DFT results

LAK on r2SCAN geometries run on amorphous InGaZnO4 of low density (5.53 g/cm³), Zn atom (bonded to 4 O; 2.83 Å from the defect) at interstitial H (charge +1; as a hydroxyl; nearest metals In at 2.5 Å, Zn at 2.6 Å, Zn at 2.8 Å, Ga at 2.9 Å and Zn at 3.2 Å) (remark: such values missed their lab check; a learned potential made the glass) finished: quadrupole coupling C_Q of ⁶⁷Zn = -20.1 MHz
LAK on r2SCAN geometries run on amorphous In-Ga-Zn oxide (In:Ga:Zn = 1:1:2), Zn atom (bonded to 4 O; 2.42 Å from the defect) at interstitial H (charge -1; as a hydroxyl; nearest metals Zn at 2.4 Å, Ga at 2.6 Å, Ga at 2.7 Å, Zn at 3.0 Å and Ga at 3.0 Å) (remark: such values missed their lab check; a learned potential made the glass; metals trap two of the electrons, and in HSE06 such forms are almost never as stable as charge +1) finished: quadrupole coupling C_Q of ⁶⁷Zn = 48.2 MHz
DFT (r2SCAN) run on Ga-Zn-O in the amorphous phase (Ga:Zn at. ratio 1:2), Zn atom (bonded to 4 O; 2.89 Å from the defect) at interstitial H (charge +1; as a hydroxyl; nearest metals Zn at 2.5 Å, Zn at 2.5 Å, Zn at 2.7 Å, Zn at 2.9 Å and Zn at 3.2 Å) (remark: such values missed their lab check; a learned potential made the glass; includes a lasting rearrangement of the glass) finished: quadrupole coupling C_Q of ⁶⁷Zn = 33.3 MHz, field-gradient asymmetry η = 0.62
LAK on r2SCAN geometries run on In-Ga-Zn oxide (amorphous, 4:2:3 metal atomic ratio), Zn atom (bonded to 4 O; to 5 O without the defect; 2.73 Å from the defect) at interstitial H (charge -1; as a hydroxyl; nearest metals Zn at 2.3 Å, Ga at 2.3 Å, Zn at 2.6 Å, Zn at 2.7 Å and In at 2.7 Å) (remark: such values missed their lab check; a learned potential made the glass; metals trap two of the electrons, and in HSE06 such forms are almost never as stable as charge +1) finished: quadrupole coupling C_Q of ⁶⁷Zn = 36.1 MHz
HSE06 on r2SCAN geometries run on In-Ga-Zn oxide (amorphous, 1:3:6 metal atomic ratio), Zn atom (bonded to 4 O; 3.46 Å from the defect) at interstitial H (charge -1; as a hydroxyl; nearest metals Zn at 2.4 Å, Ga at 2.4 Å, Zn at 2.6 Å, Ga at 2.9 Å and Zn at 3.2 Å) (remark: such values missed their lab check; a learned potential made the glass; it may ionize in a larger cell; metals trap two of the electrons, and in HSE06 such forms are almost never as stable as charge +1) finished: quadrupole coupling C_Q of ⁶⁷Zn = 14.5 MHz
DFT (r2SCAN) run on amorphous In-Zn oxide (In:Zn = 1:3), Zn atom (bonded to 5 O at 2.00 to 2.16 Å), defect-free, quenched sample 2 (remark: such values missed their lab check; a learned potential made the glass) finished: quadrupole coupling C_Q of ⁶⁷Zn = 18.6 MHz, field-gradient asymmetry η = 0.18
DFT (r2SCAN) run on In-Zn-O in the amorphous phase (In:Zn at. ratio 2:1), Zn atom (bonded to 4 O; 3.26 Å from the defect) at an O vacancy (charge +2; the missing O was bonded to 3 In; nearest metals In at 2.2 Å, In at 2.4 Å, In at 2.6 Å, In at 3.2 Å and Zn at 3.3 Å) (remark: such values missed their lab check; a learned potential made the glass) finished: quadrupole coupling C_Q of ⁶⁷Zn = 10.0 MHz, field-gradient asymmetry η = 0.27
HSE06 on r2SCAN geometries run on amorphous In-Ga-Zn oxide (In:Ga:Zn = 1:1:4), Zn atom (bonded to 4 O; 3.37 Å from the defect) at an O vacancy (charge 0; the missing O was bonded to 4 Zn; nearest metals Zn at 1.5 Å, Zn at 1.8 Å, Zn at 1.9 Å, Zn at 2.8 Å and Zn at 3.3 Å) (remark: such values missed their lab check; a learned potential made the glass) finished: quadrupole coupling C_Q of ⁶⁷Zn = 20.6 MHz